low-density amorphous structure of InGaZnO₄ at 5.24 grams per cubic centimetre, O atom (neighbours Ga at 1.86 Å (which has 3 O), Ga at 1.88 Å (4 O), In at 2.08 Å (5 O); 2.97 Å from the defect) at an O vacancy (charge +1; the missing O was bonded to 2 In and 1 Ga; nearest metals Ga at 1.8 Å, In at 2.3 Å, In at 2.4 Å, Ga at 3.2 Å and In at 3.4 Å) by HSE06 on r2SCAN geometries (remark: not checked against measurements; a learned potential made the glass; this form is never the stable one in HSE06) => isotropic ¹⁷O hyperfine coupling -44.8 MHz, principal ¹⁷O hyperfine value (smallest in size) -36.2 MHz, principal ¹⁷O hyperfine value (middle in size) -36.5 MHz, principal ¹⁷O hyperfine value (largest in size) -61.8 MHz
Si(111):Cl, reaction SiH2(g) + Cl* → SiH2Cl* (insertion in a surface bond) at a surface Si atom, in-plane supercell area 1.15 nm² by r2SCAN+rVV10 (remark: not checked against measurements; other bonds change too; the saddle covers only part of the step; the saddle may be that of another motion) => activation barrier (from an intermediate) 2.28 eV
β-Si₃N₄, Al replacing Si neighboring H at an interstitial site (Al_Si–Hᵢ), charge 0, atom: Al with 4 N at 1.80 to 1.92 Å, part of the defect by r2SCAN ΔSCF (remark: such values missed their lab check, which had only other elements) => core-level Al 2p binding-energy shift (relative to Al on Si's site at charge -1) 0.93 eV, initial-state part of the Al 2p shift (relative to Al on Si's site at charge -1) 0.93 eV, final-state (screening) part of the Al 2p shift (relative to Al on Si's site at charge -1) 0.00 eV
monoclinic HfO₂(1̄11), hydroxylated (2.3 nm⁻² terminal OH, 2.3 nm⁻² bridging OH, 2.3 nm⁻² H₂O), etch step HBr(g) → Br (on 1 Hf) + H (on 1 O) (HBr splitting its H-Br bond, starting over Hf and O), 1.31 nm² slab cell by r2SCAN+rVV10 => zero-point correction to the reaction energy (from the separated reactants to the product) 0.13 eV
quartz (SiO₂) (P3₂21), Ge replacing Si neighboring N replacing O (Ge_Si–N_O), charge -1, atom: Ge with 1 N at 1.72 Å and 3 O at 1.78 to 1.79 Å, part of the defect by PBEsol ΔSCF on r2SCAN geometries (remark: such values missed their lab check) => core-level Ge 2p binding-energy shift (relative to Ge on Si's site at charge 0) -2.25 eV
O₂(ads) on O-precovered Rh(111) with an O areal density of 6.0 × 10^14 cm⁻², slab cell with a surface area of 1.01 nm² by optB88-vdW//rev-vdW-DF2 (remark: the same calculation in rev-vdW-DF2 missed its lab check on clean surfaces) => adsorption energy (negative if bound) -1.36 eV
reaction Ru(acac)3* → Ru(acac)2* + acac* on Ru(0001) precovered with 1.3 acac per nm², 1.59 nm² cell, acac: acetylacetonate by r2SCAN+rVV10//rev-vdW-DF2 (remark: the same calculation in rev-vdW-DF2 missed its lab check on clean surfaces' barriers; the barrier may be too high, as the path starts above the reactants' lowest state; DFT didn't follow the whole path; the clean surface's value is doubtful) => energy of the transition state less that on the clean surface, both relative to the gas 1.26 eV
Mo(cyclo[C(CH₂)CHCHCHCHCH]) adsorbed at the (110) face of Mo by rev-vdW-DF2 => net Bader charge on the adsorbate -1.41 e, work function change on adsorption (one adsorbate per 1.12 nm²) -0.94 eV, highest harmonic wavenumber of the adsorbate 3066 cm-1
Al(CH₃CH(CH₂)CH₃)I2 adsorbed on Al/Sc-terminated Al₃Sc(111) by detailed balance with unit sticking on optB88-vdW//rev-vdW-DF2 (remark: the same calculation in rev-vdW-DF2 missed its lab check on binding energies; some starts fell apart, so it may be short-lived) => log10 of the desorption rate constant in s⁻¹ (200 °C) -7.8, log10 of the desorption rate constant in s⁻¹ (300 °C) -3.3, log10 of the desorption rate constant in s⁻¹ (400 °C) -0.2
amorphous-like RuO₂ layer on Ru(0001) with 3.8 surface OH per nm² (modelling Ru's native oxide), HfCl4 adsorbed on a full inhibitor layer of (dimethylamino)trimethylsilane (bound by SiMe3(NMe2) + H* → SiC3H9* + C2H7N; 2.5 per nm²), less one molecule per cell,, 1.57 nm² periodic slab, gas held at 10 Pa by transition-state theory on r2SCAN+rVV10 (remark: not checked against measurements; one patch of a glass that a learned potential made; with estimated vibrations) => log10 of the equilibrium fractional coverage by the intact molecule, ignoring reactions (250 °C) 0.0